Task: estimate the DD-PBE0 on HSE06 geometries result for N_O-Mg_Ga in beta-Ga2O3 (charge +3, spin 1/2, on the O site with 3 Ga at a mean 1.91 Å and the Ga site with 6 O at a mean 2.00 Å, about C1 symmetry, nucleus: Ga with 6 O at 1.89 to 2.25 Å, 3.01 Å from the atom with the most spin) (remark: the isotropic part lacks core polarization).
Answer: ⁶⁹Ga isotropic hyperfine coupling 7.32 MHz and b(⁶⁹Ga) (axial hf term, A∥ = a + 2b) 1.00 MHz